formula & symmetry & theory & remark & highest zone-center phonon [cm⁻¹] \\
\hline
Cs₂MoNaF₆ (cesium molybdenum sodium fluoride) & Fm-3m, cubic & PET-OMat-S (machine-learned potential) & without LO-TO splitting & 472 \\